## AgZr2 (space group Cmmm, orthorhombic)
EAM (force field) results
energy relative to the ordered I4/mmm structure: 1.493 meV/atom

## Pb3STe2 (space group I4/mmm, tetragonal), ordered I4mm structure
optB86b-vdW results
remark: doubtful: it includes the strain energy of another functional's geometry
energy relative to the ordered I4/mmm structure: 0.012 meV/atom

## PtNi2 (space group Cmcm)
WC results
remark: doubtful: it includes the strain energy of another functional's geometry
energy relative to the ordered I4/mmm structure: -36.45 meV/atom

## ZrTi2N3 (space group Cmmm, orthorhombic)
DFT-PBE results
remark: doubtful: it includes the strain energy of another functional's geometry
energy relative to the ordered I4/mmm structure: 9.243 meV/atom

## Co2NiSi6 (space group Cmcm, orthorhombic)
DFT-r2SCAN results
remark: doubtful: it includes the strain energy of another functional's geometry
energy relative to the ordered I4/mmm structure: -3.491 meV/atom

## Hf2ZrC3 (space group Cmmm, orthorhombic)
rev-vdW-DF2 results
remark: doubtful: it includes the strain energy of another functional's geometry
energy relative to the ordered I4/mmm structure: 0.498 meV/atom

## HfZr2TiN4 (space group F222, orthorhombic)
PET-MAD-S 1.6 (machine-learned potential) results
energy relative to the ordered I4/mmm structure: -3.033 meV/atom